Within DFT-r2SCAN, HoSrIO6 in P-31c is found to have an effective hole mass parallel to the ab plane of 4.8 mₑ and a hole effective mass along [001] of 9.8 mₑ. LaSCl in P21/c was studied in r²SCAN+rVV10, where its hole effective mass along [001] equals 0.56 mₑ and its b-axis hole mass m_h,b equals 1.8 mₑ. RbBiZnS3 in P21/m was studied in r²SCAN+rVV10, where its b-axis hole mass m_h,b equals 0.80 mₑ, its hole effective mass at 7° from [101] equals 2.1 mₑ and its hole effective mass at 5° from [10−1] equals 17 mₑ. Within r²SCAN+rVV10, C15H11Cl2NOS in P-1 is found to have a hole effective mass at 9° from [10−1] of 4.3 mₑ and a hole effective mass at 24° from [1−11] of 13 mₑ.